Simulation summary

scalar-relativistic r2SCAN gives a two-atom system of uncharged Ba and Hf in free space (in the lowest electronic state located) a HOMO level at 0.4 Å separation of -5.00 eV, a HOMO level at 0.45 Å separation of -3.20 eV, a HOMO level at 0.5 Å separation of -4.83 eV, a HOMO level at 0.6 Å separation of -4.38 eV, a HOMO level at 0.7 Å separation of -2.34 eV and a HOMO level at 0.8 Å separation of -3.71 eV.
PBE0-D3(BJ)//ωB97X-D3(BJ) gives the gas-phase dissociative electron attachment e⁻ + SnH2(tBu) → SnH(tBu) + H⁻ (remark: not checked against measurements) a reaction threshold energy from thermochemistry at 0 K of 1.46 eV.
r2SCAN+rVV10 gives isolated Ir atom on free-standing monolayer octahedral (1T) PtSe2 with one Pt site vacant (remark: this method missed its lab check; a much deeper state that heals the lattice may be missing; a lower state that displaces an atom of the sheet isn't counted) a −ΔE_ads at the most stable site, relative to the free atom of 7.62 eV, a lowest-energy-site energy with respect to bulk iridium of -0.03 eV and an energy at the most stable site relative to an adatom on the pristine sheet of -3.78 eV.
rev-vdW-DF2//r2SCAN+rVV10 predicts that the etch step (*Si)Si(OH)3 + H2O2(g) → *Si(OH) + Si(OH)4(g) (H2O2 breaking the last Si-Si back bond; once the site has reacted with 2 H2O) on H-terminated Si(100)-(2×1), one H per dimer atom (periodic surface cell, 1.18 nm² in area) (remark: r2SCAN+rVV10 missed its lab check on barriers; a lower path may exist) has an energy barrier from the adsorbed state of 0.74 eV, an energy of the transition state relative to the isolated reactants of 0.27 eV and a reverse reaction barrier with the products still adsorbed of 5.73 eV.